First-principles data

1. bare W(110), WOCl4 adsorbed on a full inhibitor layer of butanethiol (bound by BuSH → C4H9S* + ½ H2; 6.1 per nm²), 1.48 nm² cell, gas at 10 Pa: transition-state theory on rev-vdW-DF2//r2SCAN+rVV10 (remark: not checked against measurements; the adsorbed precursor is ionized, so this holds only at about one per cell; with estimated vibrations) base-10 logarithm of the equilibrium fractional coverage of the intact adsorbate at 400 °C, without reactions -5.0
2. clean TiN(100), GaCl3 adsorbed on a full inhibitor layer of aniline (bound by aniline → C6H6N* + ½ H2; 4.5 per nm²), less one molecule per cell,, lateral cell area: 1.78 nm²: transition-state theory on rev-vdW-DF2//r2SCAN+rVV10 (remark: not checked against measurements; with estimated vibrations) Arrhenius E_a for molecular desorption at 250 °C 1.48 eV, lg(k_des/s⁻¹), molecular desorption, T = 150 °C -0.1, lg(k_des/s⁻¹), molecular desorption, T = 250 °C 3.2, lg(k_des/s⁻¹), molecular desorption, T = 350 °C 5.5
3. amorphous HfO2 with 6.7 OH per 100 Å² of surface, reaction CHO2* + H2O → HCOOH + OH* at a full inhibitor layer of HCOOH (bound by HCOOH + OH* → CHO2* + H2O; 6.7 per nm²), lateral cell area: 1.19 nm²: rev-vdW-DF2//r2SCAN+rVV10 (remark: r2SCAN+rVV10 missed its lab check on layers' densities and losses; one patch of a glass that a learned potential made) reaction energy to the adsorbed products, relative to the separated reactants -0.24 eV, net reaction energy with reactants and products at infinite separation 0.41 eV, energy of desorption of the volatile product 0.64 eV
4. clean Cu(111) surface, reaction Ir(MeCp)(chd) → Ir(chd)* + MeCp* (Ir(MeCp)(chd) = (1,3-cyclohexadiene)(methylcyclopentadienyl)iridium) at a full inhibitor layer of aniline (bound by aniline → C6H6N* + ½ H2; 5.4 per nm²), lateral cell area: 1.48 nm²: optB88-vdW//r2SCAN+rVV10 (remark: not checked against measurements; a surface atom is drawn up, over an unknown barrier; from a constrained structure, not a true saddle) transition-state energy referenced to the reactants at infinite separation 2.66 eV, activation energy E_a referenced to the adsorbed state 3.31 eV, ΔE_TS = E_TS(with inhibitor) − E_TS(without inhibitor), best site on each surface 2.62 eV
5. clean Ru(0001) surface, reaction C5H7N2* + H2 → IMe + H* at a full inhibitor layer of 1,3-dimethylimidazol-2-ylidene (bound by IMe → C5H7N2* + ½ H2; 3.8 per nm²), at a gas pressure of 10 Pa, in a 1.57 nm² simulation cell: transition-state theory on optB88-vdW//r2SCAN+rVV10 (remark: r2SCAN+rVV10 missed its lab check on layers' densities and losses) E_a,des of the gaseous product at 250 °C (Arrhenius) 1.52 eV, 250 °C desorption rate constant of the gaseous product, as log10(k/s⁻¹) 4.9
6. non-crystalline Si3N4 with 4.3 surface NH2 and 4.3 surface NH per square nanometer, reaction N-H* + Rh(acac)3 → N-Rh(acac)2* + Hacac (Rh(acac)3 = tris(acetylacetonato)rhodium), lateral cell area: 2.33 nm²: rev-vdW-DF2//r2SCAN+rVV10 (remark: not checked against measurements; its edge-sharing tetrahedra may be unusually reactive; one patch of a glass that a learned potential made; the slab has a lower form) reaction energy to the adsorbed products, relative to the separated reactants -0.03 eV, net reaction energy with reactants and products at infinite separation 1.09 eV, energy of desorption of the volatile product 1.12 eV
7. amorphous SiO2 with 4.1 OH per 100 Å² of surface, reaction O-H* + NiCp2 → O-Ni(C5H5)* + CpH (NiCp2 = bis(cyclopentadienyl)nickel), at a gas pressure of 10 Pa, in a 1.45 nm² simulation cell: transition-state theory on rev-vdW-DF2//r2SCAN+rVV10 (remark: not checked against measurements; its electronic state is in doubt; one patch of a glass that a learned potential made; the reference surface relaxed to a lower form; the slab has a lower form) E_a,des of the gaseous product at 250 °C (Arrhenius) 0.60 eV, 250 °C desorption rate constant of the gaseous product, as log10(k/s⁻¹) 10.8
8. Si(100)-(2×1), with one NH2 and one H on each dimer, and every NH2 on the same side of the row, reaction Si-H* + Hf(NEtMe)4 → Si-Hf(NEtMe)3* + HNEtMe (Hf(NEtMe)4 = tetrakis(ethylmethylamido)hafnium), 1.18 nm² cell, gas at 10 Pa: transition-state theory on ωB97M-V//r2SCAN+rVV10 (remark: r2SCAN+rVV10 missed its lab check on sticking probabilities; a lower path may exist; crowded by its periodic images; with estimated vibrations) lg(r_net / s⁻¹) per site, competing pathways excluded, T = 150 °C -8.3, lg(r_net / s⁻¹) per site, competing pathways excluded, T = 250 °C -7.7, lg(r_net / s⁻¹) per site, competing pathways excluded, T = 350 °C -7.3, lg(r_net / s⁻¹) per site, competing pathways excluded, T = 450 °C -6.9